Calculated properties

HISS gives SrCaIrPtSn₄ (space group Amm2) (+1% biaxial strain in the (001) plane, other dimensions held) a computed Eg of 0.00 eV.